Ca$_3$Mg$_6$BiSb$_2$As$_3$ (P31m); PET-MAD-S 1.6 (machine-learned potential); elastic constant C44 33.22 GPa; Poisson's ratio (Hill average) 0.223; longitudinal speed of sound in a polycrystal 4.581 km/s; transverse speed of sound in a polycrystal 2.736 km/s; elastic Debye temperature 304.2 K